According to GGA-PBEsol, the band of the Si-H stretch of SiH bonded to two Cl and Si (one mode per cell) at the reacting site after the step SiHCl3(g) → SiHCl2* + Cl* (at the two atoms of one dimer (bare Si and bare Si)) on Si(001)-2×1 with adsorbed Cl on all spectator sites (in-plane cell area of 2.4 nm²) (remark: the product may have lower forms) has a mean bond length ⟨r⟩ of the stretching bonds of 1.493 angstrom. At the r²SCAN level, a Be dopant on a Sn site (Be_Sn) in tetragonal rutile SnO₂ (defect charge -2, Be relaxes away from the ideal site) shows a distance of the beryllium atom from its nominal lattice position of 0.79 angstrom. At the HISS + one-dimensional multiphonon theory with HSE06 coupling level, a Ta dopant on a Ga site (Ta_Ga) in CuAu-I ordered InGaAs₂ (P4̄m2, No. 115) (net spin moment: 0 μB for charge +2, 1 μB for charge +1) (remark: other routes probably dominate; such values missed their lab check badly, and real capture can be far faster) shows a direct non-radiative multiphonon capture cross-section for electrons at room temperature, defect initially in charge state +2 of 1.3e-23 cm² and a direct non-radiative multiphonon capture cross-section for holes at room temperature, defect initially in charge state +1 of 5.7e-20 cm². At the HSE06 on r2SCAN geometries level, a Zn atom (bonded to 4 O; 3.37 Å from the defect) at an O vacancy (charge +2; the missing O was bonded to 4 In; nearest metals In at 2.3 Å, In at 2.4 Å, In at 2.5 Å, In at 2.8 Å and Zn at 3.4 Å) in amorphous In-Zn mixed oxide with a molar In-to-Zn ratio of 2:1 (remark: such values missed their lab check; a learned potential made the glass; the sign means little, as η is near 1) shows a C_Q (e²qQ/h) of ⁶⁷Zn of 24.2 MHz. At the r2SCAN+rVV10 level, a C atom (bonded to 3 H and Al; C-Al 2.00 Å; one of 2 alike) of intact adsorbed AlMe3 on AlN(10-10), with one NH2 on each top Al and one H on each top N (coverage 1.08 per nm²) shows a shortest C–H bond length of 1.09 angstrom, a largest bonded C–H distance of 1.10 angstrom and a height relative to the topmost heavy atom of the surface before adsorption of 1.7 angstrom. According to ωB97M-V without VV10//ωB97X-D3(BJ), gaseous Y(OAc)3 (name: tris(acetato)yttrium) (remark: not checked against measurements) has a mean electronic polarisability at zero frequency of 17.6 Å^3. According to r²SCAN, tantalum substituted for aluminum at the coincidence-site-lattice (CSL) interface of NiAl(110) and Ru(0001) (solute coverage 1 atom per 0.93 nm², 8:15 coincidence cell, 30° rotation, Ru strained -0.2% and -2.2%) (remark: this method missed its lab check; an idealized interface, with no sites tried inside the Ru; the conductor would break within itself first) has a change in ideal work of separation per segregant atom, Rice-Wang thermodynamic model, segregant on the Ru fracture surface (negative if embrittling) of 2.32 eV and a change in ideal work of separation per area, solute remaining on the Ru surface of 0.40 J/m². At the HSE level, a Sn dopant on a Ga site paired with a Cd dopant on a Ga site (Sn_Ga–Cd_Ga) in GaN (charge +1, spin 1/2, about Cs symmetry, nucleus: Ga with 4 N at 1.94 to 1.95 Å, 4.35 Å from the atom with the most spin, mean of 2 alike) shows a ⁶⁹Ga nuclear quadrupole coupling eQV_zz/h of 2.84 MHz, a η_Q of 0.72, a local spin population from Voronoi analysis of 0.000 electrons, an atomic s spin population ρ_s (PAW sphere) of -0.001 electrons and a N_d↑ − N_d↓ in the atom's PAW sphere of 0.001 electrons. According to r2SCAN+rVV10, the etch step *RhF3 + *F → RhF4(g) (the Rh is an adatom, and takes F from the terrace) on Rh(111) with its terrace covered by 1.0 F per nm² (surface area of 0.99 nm² per cell) (remark: not checked against measurements; r2SCAN+rVV10's magnetism here may be an artefact; the open-shell product is less sure) has an energy to desorb the gaseous product of 4.30 eV and a ΔE_des of the volatile product from its most stable adsorbed configuration located of 4.53 eV. According to DD-r2SCAN, Cu incorporated on the B sublattice in cubic AsB (total magnetization (μB): 1 for q = -1, 0 for q = -2) has a trap level E_t − E_v (-/2-) of 1.01 eV and a trap depth E_c − E_t (-/2-) of 0.87 eV. According to HSE06 on r2SCAN+rVV10 geometries, tetragonal (P42/nmc) Hf₀.₅Zr₀.₅O₂:Mg with Mg at a cation-site fraction of 6.25% and compensating V_O at an O-site fraction of 3.12% (0% biaxial strain relative to the polar phase's (111) plane, lowest-energy orientation for this phase, one Hf₁₅Zr₁₅Mg₂O₆₂ SQS cell) (remark: the same calculation in r2SCAN+rVV10 missed its lab check; the tetragonal cell is distorted, and is tetragonal only on average) has an energy referenced to the polar Pca21 film of 5.8 meV per formula unit. According to harmonic transition-state theory on rev-vdW-DF2, the reaction Ni(PF3)* → Ni* + PF3* on Ni-terminated δ-Ni2Si(100) (axes b < a < c) precovered with 8.6 SiCl per nm² (in-plane cell area 1.05 nm²) (remark: this method missed its lab check on clean surfaces' barriers; the layer rearranges into a lower form than its reference; the layer has a lower arrangement that the search missed; the layer rearranges into a higher form than its reference, and a lower one may exist) has a log10 of the site-normalized backward rate constant in s⁻¹ at unit coverages, 300 °C of 5.7. According to r²SCAN, an O atom (bonded to 1 Ga and 2 Zn; 2.57 Å from the defect) at an O vacancy holding two H (charge 0; as two H on metals; the missing O was bonded to 2 Ga and 1 Zn; nearest metals Ga at 1.7 Å, Zn at 1.8 Å, Ga at 2.1 Å, Ga at 3.0 Å and Ga at 3.3 Å) in amorphous Ga-Zn mixed oxide with a molar Ga-to-Zn ratio of 2:1 (remark: not checked against measurements; a learned potential made the glass; with the core hole its sign may differ) has an initial-state chemical shift of the O 1s binding energy from its mean in the defect-free film of -1.05 eV and an initial-state O 1s core-level shift (CLS) from the same atom's binding energy in the pristine structure of -0.41 eV. At the G0W0@ωB97X-D3(BJ)//ωB97X-D3(BJ) level, gaseous ZnEt2(PMe3) (name: diethyl(trimethylphosphine)zinc) (remark: not checked against measurements) shows an ionization energy of occupied level 2, counted from the highest, degenerate levels grouped of 8.3 eV, an ionization energy of occupied level 3, counted from the highest, degenerate levels grouped of 10.8 eV, an ionization energy of occupied level 4, counted from the highest, degenerate levels grouped of 11.5 eV, an ionization energy of occupied level 5, counted from the highest, degenerate levels grouped of 11.9 eV, an ionization energy of occupied level 6, counted from the highest, degenerate levels grouped of 12.3 eV and an ionization energy of occupied level 7, counted from the highest, degenerate levels grouped of 13.7 eV. According to r²SCAN, a Ga atom (bonded to 4 O; 3.50 Å from the defect) at an O vacancy with one H 2.2 Å away (charge -1; as H on metal; the missing O was bonded to 1 Ga and 3 Zn; the metals nearest to the vacant site are Ga at 1.5 Å, Zn at 1.7 Å, Zn at 1.8 Å, Zn at 2.0 Å and Ga at 3.3 Å) in amorphous Ga-Zn mixed oxide with a molar Ga-to-Zn ratio of 1:1 (remark: such values missed their lab check; a learned potential made the glass; metals trap two of the electrons) has a C_Q(⁷¹Ga) of 13.3 MHz and an asymmetry parameter η of the electric field gradient tensor of 0.50. According to r2SCAN+rVV10, the reaction CH3* + H* → CH4(g) (recombinative desorption) at a threefold atom at the trench's edge and the dimer atom that it bears (In-CH3 and As-H) on otherwise clean (001) surface of InAs in the β2(2×4) structure (A = 2.96 nm² per surface cell) (remark: not checked against measurements) has a reaction energy with products at infinite separation of -0.33 eV, a reaction energy with products still adsorbed of -0.54 eV and a desorption energy of the volatile product of 0.21 eV.